First-principles data

| compound | system | theory | remark | enthalpy at 298 K relative to the separated reactants [kJ/mol] |
|---|---|---|---|---|
| reactant complex of the gas-phase abstraction Mo(PhMe)2 + H → Mo(cyclo[C(CH2)CHCHCHCHCH])(PhMe) + H2 | multiplicity: doublet | PBE0-D3(BJ)//ωB97X-D3(BJ) | not checked against measurements | -1.3 |
| reactant complex of the gas-phase abstraction Ru(MeCp)2 + NH2 → Ru(cyclo[C(CH2)CHCHCHCH])(MeCp) + NH3 | multiplicity: doublet | PW6B95-D3(BJ)//ωB97X-D3(BJ) | not checked against measurements | -8.0 |